Calculated properties

compound & symmetry & theory & result \\
\hline
trigonal Li5NiCuSi2 & P3m1, trigonal & r2SCAN & density 3.19 g/cm³; energy above competing phases 71 meV/atom; cohesive energy 3.11 eV/atom; states at Fermi level 0.31 per eV per atom \\
monoclinic thallous selenite & Cm, monoclinic & r2SCAN+rVV10 & density 7.58 g/cm³; cohesive energy 3.59 eV/atom \\
tetragonal Nb4CrGe3 & I4/mcm, tetragonal & r2SCAN & density 8.27 g/cm³; energy above competing phases -15 meV/atom; cohesive energy 5.57 eV/atom; states at Fermi level 0.50 per eV per atom \\
rhombohedral SrGa2P2 & R-3m, rhombohedral & PBE & density 4.19 g/cm³; energy above competing phases 9 meV/atom; cohesive energy 3.44 eV/atom \\
cubic BiPdS & P213, cubic & r2SCAN & density 9.03 g/cm³; energy above competing phases -5 meV/atom; cohesive energy 3.51 eV/atom; states at Fermi level 0.34 per eV per atom \\
BaAg2Bi2 & P21/m & r2SCAN+rVV10 & density 8.91 g/cm³; energy above competing phases 17 meV/atom; cohesive energy 3.20 eV/atom; states at Fermi level 0.38 per eV per atom \\
tetragonal Ta2Te & P4/nmm, tetragonal & r2SCAN+rVV10 & density 12.58 g/cm³; energy above competing phases -3 meV/atom; cohesive energy 6.65 eV/atom; states at Fermi level 0.82 per eV per atom \\
orthorhombic Rb2ZrTe2Se & Cmc21, orthorhombic & r2SCAN & density 4.00 g/cm³; energy above competing phases 20 meV/atom; cohesive energy 3.71 eV/atom \\